Simulation summary

Crystal, Case, Theory, Remark, Core-level C 1s binding-energy shift (relative to C bonded to 2 H and 2 C in gaseous APTES) [eV]
CH₃-terminated amorphous SiO₂ (4.1 Si-CH₃ nm⁻²), "C atom (in a molecule with no bond to the surface; bonded to 2 H and 2 C) of intact adsorbed (3-aminopropyl)triethoxysilane, adsorbed at an areal density of 0.69/nm²", HSE06 ΔSCF on r2SCAN+rVV10 geometries, "not checked against measurements; one small patch, and a learned potential made the glass", -0.96